Simulation summary

formula  space group  system  functional  remark  result
SnCSi8  Cm  -  r2SCAN+rVV10  doubtful: it includes the strain energy of another functional's geometry  energy of mixing from SnSi4 and CSi4 in the Imm2 structure 71.51 meV/atom
La4AgAl  P4/mmm  (110) surface, t_film = 8.2 Å  HSE06  doubtful: it includes the strain energy of another functional's geometry  surface energy 0.72 J/m²